Calculated properties

TiV2Mo (space group F-43m) by AM05 -> average DOS within approximately ±0.2 eV of the Fermi level 1.816 states/eV per atom, mean carrier speed at the Fermi energy 3.528 10⁵ m/s
rhombohedral B1 In4 N4 Sb1 (space group R3m, rhombohedral), under an applied pressure of 3 GPa by r2SCAN+SOC (remark: doubtful) -> average DOS within approximately ±0.2 eV of the Fermi level 0.096 states/eV per atom
L12 VPt3, uniaxial strain ∥ [001]: +1.5% by HISS -> average DOS within approximately ±0.2 eV of the Fermi level 0.346 states/eV per atom, electron spin polarization in an energy window around EF 49.68 %, largest local magnetic moment (spin contribution) 1.996 Bohr magnetons, ΔE vs. the undeformed cell 3.051 meV per atom, uniaxial stress (+ tensile, − compressive) 4.289 GPa; vs experiment: unstrained VPt3 (phase not stated): ordered moment = 1 μB (for V, 1.7 K, atomically ordered)
tetragonal W-Pt-Cd compound WPtCd (space group P4/nmm, tetragonal), +3% (001) biaxial strain by SG4 -> average DOS within approximately ±0.2 eV of the Fermi level 0.558 states/eV per atom, ΔE vs. the undeformed cell 31.37 meV per atom, mean in-plane normal stress in the tension-positive convention 8.904 GPa
TaZnSi2 (space group P4/mmm) by r2SCAN+rVV10 -> average DOS within approximately ±0.2 eV of the Fermi level 0.590 states/eV per atom
CaPdGe (space group P63/mmc) by GGA-PBEsol -> average DOS within approximately ±0.2 eV of the Fermi level 0.517 states/eV per atom, ħω_p (directional average) 5.438 eV, in-plane Drude plasma frequency 5.431 eV, c-axis Drude plasma frequency 5.450 eV, ρ0λ averaged over transport directions 11.80 10⁻¹⁶ Ω m², basal-plane resistivity scaling figure of merit (ρ0λ) 11.93 10⁻¹⁶ Ω m²
trigonal S3 Se1 Sn1 Ta1 (space group P3m1, trigonal) by LDA -> average DOS within approximately ±0.2 eV of the Fermi level 0.341 states/eV per atom
V2MoAu (space group P4/nmm) by PBEsol+SOC -> average DOS within approximately ±0.2 eV of the Fermi level 0.798 states/eV per atom
tetragonal vanadium gallium germanide V4GaGe (space group P4/mmm, tetragonal), +2% (001) biaxial strain by HSE06 -> average DOS within approximately ±0.2 eV of the Fermi level 0.423 states/eV per atom, ΔE vs. the undeformed cell 11.12 meV per atom, mean in-plane normal stress in the tension-positive convention 6.453 GPa
NbMnPt2 (space group I4/mmm) by GGA-PBEsol (remark: not the ground state) -> average DOS within approximately ±0.2 eV of the Fermi level 0.624 states/eV per atom, mean carrier speed at the Fermi energy 4.475 10⁵ m/s, electron spin polarization in an energy window around EF -21.88 %, polycrystalline shear modulus in the Voigt-Reuss-Hill approximation 119.8 GPa, aggregate Young's modulus Y (VRH) 307.6 GPa, elastic stiffness coefficient c11 321.2 GPa
hexagonal V-Zn compound VZn2 (space group P6/mmm, hexagonal), with the lattice vectors of VCu2 by r²SCAN -> average DOS within approximately ±0.2 eV of the Fermi level 0.595 states/eV per atom, mean carrier speed at the Fermi energy 4.082 10⁵ m/s, electron spin polarization in an energy window around EF 35.26 %, largest local magnetic moment (spin contribution) 1.434 Bohr magnetons, ħω_p (directional average) 5.029 eV, in-plane Drude plasma frequency 3.596 eV
orthorhombic Ti-Nb-Mo compound TiNb2Mo3 (space group Cmmm, orthorhombic) by HSE06 -> average DOS within approximately ±0.2 eV of the Fermi level 0.716 states/eV per atom